DFT results

[vdW-DF2] ZnEt2 adsorbed on bare ZrN(100), coverage 0.73 per nm², intact (remark: the same calculation in r2SCAN+rVV10 missed its lab check): adsorption energy E_ads (negative = exothermic) = -0.85 eV
[PBEsol on rescaled r2SCAN geometries] molybdenum monocarbide (MoC) in P6̄m2, fluorine trapped by the carbon vacancy, 6 Mo and 8 C around the fluorine atom (remark: not checked against measurements): interstitial F–vacancy binding energy without zero-point correction (positive = attractive) = 4.60 eV, zero-point-corrected vacancy binding energy E_bind of interstitial F (ZPE from r2SCAN, positive when binding is favorable) = 4.61 eV
[DD-PBE0 on HSE06 geometries] m-zirconium(IV) oxide, complex of a La-on-Zr substitution and an Y-on-Zr substitution (La_Zr–Y_Zr), charge -1, spin 1/2, about C1 symmetry, nucleus: Y with 7 O at 2.16 to 2.48 Å, part of the defect, 2.17 Å from the atom with the most spin (remark: this charge is never the stable one; the isotropic part lacks core polarization): ⁸⁹Y Fermi contact coupling a_iso = 7.54 MHz, anisotropic ⁸⁹Y hyperfine parameter b (A∥ = a + 2b) = -0.51 MHz
[GGA-PBEsol] α-cristobalite SiO₂(101) slab bearing 4.9 single silanols (≡Si-OH) per square nanometer of surface, band of the O-H stretch of OH bonded to Hf (the lower in wavenumber of 2 such; one mode per cell) at the reacting site after the step Hf-O-H* + SiH(NMe2)3 → Hf-O-SiH(NMe2)2* + HNMe2 (earlier: HfCl4 binds at O-H and loses Cl as HCl, then H2O replaces the grafted group's Cl with OH, releasing HCl (three times)), supercell cross-section 1.6 nm² (remark: not checked against measurements; the product may have lower forms): absolute IR intensity A per cell (E-field perpendicular to the surface) = 8.6 km/mol